Calculated properties

| crystal | symmetry | case | theory | remark | result | lab value |
|---|---|---|---|---|---|---|
| MgZnO2 | P3m1 | (11-20) surface, 8.2 Å film | HSE06@PBE | - | calculated energy gap 3.8 eV | Mg0.5Zn0.5O (alloy): band gap 4.5 eV (film) |
| RhCo | No. 194 | - | vdW-DF2 | doubtful: it includes the strain energy of another functional's geometry | ΔEf 0.2 eV per atom | - |